DFT results

Ag2RhCa8 in C2/m, No. 12
functional: r²SCAN
⟨q_Bader⟩(Ca): 1.00 e
⟨q_Bader⟩(Rh): -2.87 e
⟨q_Bader⟩(Ag): -2.40 e

TmKRb2F6 in C2/m, No. 12
functional: r²SCAN
remark: 4f levels left out
distance to the convex hull: 0.0 meV per atom
mass per unit volume: 4.23 g/cm3